DFT results

1. Pb2(VO)3(SeO3)5 (Pnma): PBE0 (remark: in its own antiferromagnetic order) magnetic moment 0.00 μB per atom